Simulation summary

Compound, Symmetry, Case, Method, Remark, Result
monoclinic HfTa5C6, #12, +2.25% shear strain between [010] and [001], GGA-PBE, -, "near-Fermi-level density of states (DOS, window half-width ≈ 0.4 eV) 0.300 states/eV per atom; strain energy E_s 3.947 meV per atom; shearing stress 4.917 GPa"
Mn2CoNi, Pmmm, +1.5% biaxial strain in the (100) plane, GGA-PBE, -, "near-Fermi-level density of states (DOS, window half-width ≈ 0.4 eV) 1.246 states/eV per atom; spin polarisation in the vicinity of the Fermi level -23.24 %; maximum local spin moment 2.686 μB; strain energy E_s 1.186 meV per atom; mean in-plane stress σ_∥ (positive = tensile) 2.807 GPa"
TaSbSe5, Cmmm, at 20 GPa, GGA-PBE, -, "near-Fermi-level density of states (DOS, window half-width ≈ 0.4 eV) 0.640 states/eV per atom"
trigonal Hf3MoS8, #164, -, PBE+rVV10L, -, "near-Fermi-level density of states (DOS, window half-width ≈ 0.4 eV) 0.254 states/eV per atom"
trigonal Sb2PI, #156, at 6 GPa, PBE+D3(BJ), -, "near-Fermi-level density of states (DOS, window half-width ≈ 0.4 eV) 0.381 states/eV per atom"
Mn2CuZn, P4/mmm, -, GGA-PBEsol, -, "near-Fermi-level density of states (DOS, window half-width ≈ 0.4 eV) 0.631 states/eV per atom; maximum local spin moment 3.216 μB"
delta3-molybdenum mononitride, -, -2% uniaxial strain along [0001], r²SCAN, "doubtful: the average over energy may be far from the value at the Fermi level itself, and can even change the other way", "near-Fermi-level density of states (DOS, window half-width ≈ 0.4 eV) 0.353 states/eV per atom"
monoclinic ZrTi7N8, #10, +1.2% uniaxial strain along [001], AM05, -, "near-Fermi-level density of states (DOS, window half-width ≈ 0.4 eV) 0.392 states/eV per atom"
monoclinic NiNbO4, #13, -, GGA-PBEsol, -, "near-Fermi-level density of states (DOS, window half-width ≈ 0.4 eV) 0.339 states/eV per atom; spin polarisation in the vicinity of the Fermi level 67.20 %; maximum local spin moment 0.728 μB"
hexagonal HfNb5N6, #187, "+2.4% uniaxial strain along [11-20], other dimensions held", GGA-PBEsol, -, "near-Fermi-level density of states (DOS, window half-width ≈ 0.4 eV) 0.258 states/eV per atom; strain energy E_s 10.46 meV per atom; uniaxial tensile stress (negative in compression) 13.61 GPa"
rhombohedral Ti7CN6, #166, +1.2% uniaxial strain along [0001], GGA-PBE, -, "near-Fermi-level density of states (DOS, window half-width ≈ 0.4 eV) 0.406 states/eV per atom; strain energy E_s 1.726 meV per atom; uniaxial tensile stress (negative in compression) 4.909 GPa"
NbZr3O8, I4/mmm, -, LDA, -, "near-Fermi-level density of states (DOS, window half-width ≈ 0.4 eV) 0.332 states/eV per atom"
trigonal CoCd5O6, #156, -, GGA-PBEsol, doubtful, "near-Fermi-level density of states (DOS, window half-width ≈ 0.4 eV) 0.221 states/eV per atom"
trigonal AgCu6In5, #156, at 8 GPa, r2SCAN+D3(BJ), -, "near-Fermi-level density of states (DOS, window half-width ≈ 0.4 eV) 0.319 states/eV per atom"
monoclinic HfTaMoC3, #5, -, GGA-PBE, -, "near-Fermi-level density of states (DOS, window half-width ≈ 0.4 eV) 0.396 states/eV per atom"
trigonal PbSiCSn, #156, at 4 GPa, rev-vdW-DF2, -, "near-Fermi-level density of states (DOS, window half-width ≈ 0.4 eV) 0.344 states/eV per atom"
SnGe5Si2, P3m1, P3m1 order with 40% unlike pairs, GGA-PBEsol, -, "near-Fermi-level density of states (DOS, window half-width ≈ 0.4 eV) 0.110 states/eV per atom; ΔE relative to the P3m1 ordered structure (20% unlike pairs) 1.818 meV per atom"
trigonal TaSiC2, #156, P3m1 order with 38% unlike pairs, TPSS, -, "near-Fermi-level density of states (DOS, window half-width ≈ 0.4 eV) 0.305 states/eV per atom"
trigonal PbSi2C2Sn, #156, -1.2% uniaxial strain along [0001], rev-vdW-DF2, doubtful, "near-Fermi-level density of states (DOS, window half-width ≈ 0.4 eV) 0.257 states/eV per atom; strain energy E_s 0.703 meV per atom"
monoclinic Ga6NSb5, #8, -, GGA-PBEsol, -, "near-Fermi-level density of states (DOS, window half-width ≈ 0.4 eV) 0.188 states/eV per atom"
tetragonal LiVO2, #141, -2.4% uniaxial strain along [110], GGA-PBE, -, "near-Fermi-level density of states (DOS, window half-width ≈ 0.4 eV) 0.491 states/eV per atom; maximum local spin moment 1.518 μB; strain energy E_s 3.317 meV per atom; uniaxial tensile stress (negative in compression) -5.124 GPa"
hexagonal ScTaSbP, #187, P-6m2 order with 30% unlike pairs, GGA-PBEsol, -, "near-Fermi-level density of states (DOS, window half-width ≈ 0.4 eV) 0.400 states/eV per atom"
hexagonal GeC11, #187, -, GFN1-xTB (tight binding), -, "near-Fermi-level density of states (DOS, window half-width ≈ 0.4 eV) 0.074 states/eV per atom"
HfMoSi, Pnma, -, LDA, "doubtful: the average over energy may be far from the value at the Fermi level itself, and can even change the other way", "near-Fermi-level density of states (DOS, window half-width ≈ 0.4 eV) 0.434 states/eV per atom"
MgTi2O4 spinel, #227, at 10 GPa, RPBE, -, "near-Fermi-level density of states (DOS, window half-width ≈ 0.4 eV) 0.555 states/eV per atom"
hexagonal NbPBr, #187, -0.5% biaxial strain in the (0001) plane, LDA, -, "near-Fermi-level density of states (DOS, window half-width ≈ 0.4 eV) 0.678 states/eV per atom"
MnFePd2, Pmmm, -, GGA-PBE, -, "near-Fermi-level density of states (DOS, window half-width ≈ 0.4 eV) 0.642 states/eV per atom; maximum local spin moment 4.071 μB"
monoclinic V2TaNbO8, #12, -, LDA, -, "near-Fermi-level density of states (DOS, window half-width ≈ 0.4 eV) 0.576 states/eV per atom; spin polarisation in the vicinity of the Fermi level 66.38 %; maximum local spin moment 1.438 μB"
Si11C, Pm, -1% biaxial strain in the (001) plane, GGA-PBEsol, -, "near-Fermi-level density of states (DOS, window half-width ≈ 0.4 eV) 0.077 states/eV per atom"
Fe2Pt3, R-3m, no spin, GGA-PBEsol, -, "near-Fermi-level density of states (DOS, window half-width ≈ 0.4 eV) 1.469 states/eV per atom"
orthorhombic TiTaGeSi3, #21, -, r2SCAN+rVV10, -, "near-Fermi-level density of states (DOS, window half-width ≈ 0.4 eV) 0.276 states/eV per atom"
trigonal Mo3NbS4Se4, #156, -, PBE+D3(BJ), doubtful, "near-Fermi-level density of states (DOS, window half-width ≈ 0.4 eV) 0.212 states/eV per atom"